Formula, Space group, Theory, Heat of formation [eV atom⁻¹]
KCaBO3, C2/m, DFT-r2SCAN, -2.6
Tl2MnZr2Te6, C2/m, r2SCAN+rVV10, -0.8
Y2Pt6P, R-3m, DFT-r2SCAN, -1.1
TlPbNpCl6, P-31c, r2SCAN+rVV10, -1.8
SrPd11Si, C2/m, DFT-r2SCAN, -0.3
Mg5Ga12Al2, C2/m, DFT-r2SCAN, 0.0
ZrFeGe2, Pbam, DFT-r2SCAN, -0.5
Sr2Au2Ga3, C2/m, DFT-r2SCAN, -0.6